Simulation summary

rigid-ion Morse (force field) gives monoclinic ordered Mg0.5Zn0.5O (C2/m) (uniaxial strain ε = -1.2% along [100]) an average volume per atom of 9.2 Å³/atom.
DFT (PBE) predicts that orthorhombic W2TeO9 (Cmmm) (-3.6% axial strain along [100] at fixed cross-section) (remark: doubtful) has an electron effective mass m* of 0.26 m_e.
MACE-MPA-0+D3(BJ) (machine-learned potential) predicts that monoclinic HfPtS4 (P2/m) (-4.5% axial strain along [001] at fixed cross-section) has a lowest q = 0 optical phonon frequency ν_opt (minus sign if imaginary) of 43.60 cm^-1.
DFT-LDA gives orthorhombic Hf2CN (Imma) a density of electronic states g(E) within roughly 0.4 eV on either side of the Fermi level of 0.215 states/eV per atom.